La₂LuScO₆ [P2₁/c] by MACE-MPA-0+D3(BJ) (machine-learned potential) -> V/N 13.8 A^3/atom
MgLuYAl [F4̄3m] by PET-OMAD-S (machine-learned potential) -> polycrystalline P-wave velocity 4.257 km/s, transverse acoustic velocity vT in polycrystalline form 2.446 km/s, Debye temperature from elastic constants 282.8 K
BaAl₂O₄ [C2], under uniaxial strain of -3.6% in the [001] direction by DFT-r2SCAN -> static k value 10.5
Cd2MgSe2Te [Immm] by DFT-HSE06 -> ΔHf -0.75 eV atom⁻¹
Pb₃Hg₂Se₅ [R3m] by PET-OMAD-S (machine-learned potential) -> V/N 34.0 A^3/atom
Pb₂CuAuO₄ [P4/mmm], constrained to the Ba₂CuAuO₄ lattice by DFT-HSE06 (remark: without LO-TO splitting) -> top zone-centre optical mode 545 1/cm
AgAlS2 [P3m1], -1.5% biaxial strain in the (0001) plane by DFT-PBEsol -> E_strain 4.100 meV atom⁻¹, mean in-plane stress σ∥ (positive = tensile) -2.444 GPa
YHfTaO₆ [P4₂nm] by DFT-r2SCAN -> mh* (harmonic average over directions) 2.370 m₀
Pd₄Ag₃Au [R3̄m] by EAM (force field) -> G_VRH 39.98 GPa, aggregate Young's modulus Y (VRH) 110.5 GPa, single-crystal elastic constant C11 224.6 GPa, single-crystal elastic constant C12 129.9 GPa, single-crystal elastic constant C13 117.8 GPa, single-crystal elastic constant C33 231.4 GPa
CdGe2O5 [C2/c] by DFT-PBEsol -> static k value 13.4
Al₂B₃N₅ [Imm2], at 9 GPa by DFT-r2SCAN -> min. optical phonon freq. at Γ (imag. as negative) 257.0 1/cm, direction-averaged lattice contribution to the thermal conductivity at 300 K 124.2 W m⁻¹ K⁻¹, lattice thermal conductivity (κxx + κyy + κzz)/3 at 300 K with one isotope per element 129.5 W m⁻¹ K⁻¹
Sn₂GeSi₅ [P3m1], (0001)-plane biaxial strain: +1.6% by DFT-HSE06 -> E_strain 6.654 meV atom⁻¹, mean in-plane stress σ∥ (positive = tensile) 2.700 GPa